Calculated properties

DFT-r2SCAN run on Zr2Rh2AsP [P-4m2] finished: mean electron effective mass = 0.41 electron masses
DFT-PBEsol run on PdIr₇Si₄ [No. 121] finished: volume = 14.6 Å³ per atom
DFT-PBEsol run on Ge₂Si [No. 119], [001]–[110] shear strain: +1.5% finished: energy relative to the unstrained cell = 1.013 meV/atom, shear stress = 0.997 GPa
optB88-vdW run on SrBa₂Zn₂Ga₂ [No. 166] (remark: doubtful: it includes the strain energy of another functional's geometry) finished: formation energy = -0.36 eV per atom
DFT-PBEsol run on Ba₂TiS₂Te₂ [No. 139] finished: calculated band gap = 0.00 eV
MACE-MPA-0 (machine-learned potential) run on La₄NiPt₃Si₄ [No. 5] (remark: without LO-TO splitting) finished: highest zone-center phonon frequency = 292 cm⁻¹
DFT-PBEsol run on InGa3P3Bi [R3m] finished: volume = 23.7 Å³ per atom
DFT-PBEsol run on SrAg₄P₂ [No. 166] (remark: without LO-TO splitting) finished: highest zone-center phonon frequency = 236 cm⁻¹
DFT-r2SCAN run on In₄As₂NP [No. 8], uniaxially strained by +3% along [001], zero transverse strain finished: lowest optical phonon at the zone centre (negative if imaginary) = 40.03 cm⁻¹
r2SCAN+D3(BJ) run on ZnF₂ [No. 166] finished: calculated band gap = 4.58 eV [experiment: ZnF2 (P42/mnm): band gap 7.0 eV]
DFT-r2SCAN run on SrRu₂SiAs [No. 107] finished: density of states within about 0.4 eV of the Fermi level = 0.447 states/eV per atom, highest zone-centre vibration of the computed cell = 388.4 cm⁻¹
DFT-PBEsol run on CaMgS₂ [No. 123] finished: mean electron effective mass = 0.34 electron masses